HSE run on single Si vacancy in the near-interface region of HfO2 on (001)-oriented Si, interface 1: upper (001) face of Si next to HfO2, distance into Si: 1.7 Å, site coordination: 4 Si (remark: one site in one model; the carrier is trapped on other atoms nearby; not converged with the cell's size; this method missed its lab check; includes rebonding) finished: vertical (Franck–Condon) transition level from charge state -1 to -2, above E_V of Si = 1.60 eV, reorganisation energy released in charge state -2 after vertical charge transition from -1 = 0.56 eV, vertical (Franck–Condon) transition level from charge state -2 to -1, above E_V of Si = 0.79 eV, reorganisation energy released in charge state -1 after vertical charge transition from -2 = 0.25 eV, ΔQ between the relaxed geometries of charge states -1 and -2 = 6.2 amu^½ Å
HSE run on silicon dangling bond with three oxygen neighbors close to the interface of nitrided SiO2 with Si(110), at a depth of 6.1 Å in amorphous SiO2 from interface 1 (remark: one site in one model; one charge is only metastable; a lower electronic state wasn't relaxed; a little of the charge lies in the stack's own bands; has a partly filled orbital; this method missed its lab check) finished: vertical (Franck–Condon) transition level from charge state -1 to 0, above E_V of Si = 1.02 eV, reorganisation energy released in charge state 0 after vertical charge transition from -1 = 1.04 eV, ΔQ between the relaxed geometries of charge states 0 and -1 = 1.7 amu^½ Å
HSE run on interstitial H near the interface of HfO2/SiO2 on Si(001), interface 1 (upper (001) face of Si, against SiO2), 0.2 Å deep in Si, 2 bonded Si neighbours when charged +1, 1 when charged -1 (remark: one site in one model; this method missed its lab check; includes rebonding) finished: vertical (Franck–Condon) transition level from charge state +1 to 0, above E_V of Si = 1.09 eV, reorganisation energy released in charge state 0 after vertical charge transition from +1 = 0.38 eV, vertical (Franck–Condon) transition level from charge state 0 to +1, above E_V of Si = 0.25 eV, reorganisation energy released in charge state +1 after vertical charge transition from 0 = 0.46 eV, ΔQ between the relaxed geometries of charge states +1 and 0 = 5.5 amu^½ Å
HSE run on nitrogen vacancy near the Si3N4/Si(001) interface, layer: amorphous Si3N4, distance from interface 2: 4.3 Å, bonded atoms: 3 Si (remark: one site in one model; one charge is only metastable; this method missed its lab check) finished: vertical (Franck–Condon) transition level from charge state -1 to 0, above E_V of Si = 0.60 eV, reorganisation energy released in charge state 0 after vertical charge transition from -1 = 0.83 eV, ΔQ between the relaxed geometries of charge states 0 and -1 = 1.8 amu^½ Å
HSE run on interstitial O near the Si(001)/Si4O5N2 interface, 5.0 Å into the amorphous Si4O5N2 from interface 2, bonded to 1 N + 1 Si at charge 0, bonded to 2 Si at charge -2 (remark: one site in one model; a metastable level; not converged with the cell's size; its depth differs with its charge; this method missed its lab check) finished: vertical (Franck–Condon) transition level from charge state -1 to -2, above E_V of Si = 1.40 eV, reorganisation energy released in charge state -2 after vertical charge transition from -1 = 0.99 eV, ΔQ between the relaxed geometries of charge states -1 and -2 = 2.9 amu^½ Å
HSE run on V_O near the interfaces of a Hf0.5Zr0.5O2/SiO2 bilayer on Si(001), 0.4 Å into the amorphous SiO2 from interface 3, the second interface of SiO2 with Hf0.5Zr0.5O2, at a site bonded to 1 Hf + 1 Si + 1 Zr (remark: one site in one model; a metastable level; not converged with the cell's size; this method missed its lab check; includes rebonding) finished: vertical (Franck–Condon) transition level from charge state +2 to +1, above E_V of Si = 1.84 eV, reorganisation energy released in charge state +1 after vertical charge transition from +2 = 0.97 eV, ΔQ between the relaxed geometries of charge states +2 and +1 = 7.4 amu^½ Å